According to HSE06 on r2SCAN geometries, an O atom (bonded to 1 In and 2 Ga; 3.51 Å from the defect) at interstitial H (charge -1; as a hydroxyl; nearest metals Ga at 2.4 Å, Zn at 2.5 Å, In at 2.5 Å, Zn at 3.0 Å and In at 3.0 Å) in reduced-density amorphous InGaZnO4 (ρ = 4.75 g cm⁻³) (remark: such values missed their lab check; a learned potential made the glass; it may ionize in a larger cell; metals trap two of the electrons, and in HSE06 such forms are almost never as stable as charge +1) has a quadrupole coupling C_Q of ¹⁷O of 4.74 MHz.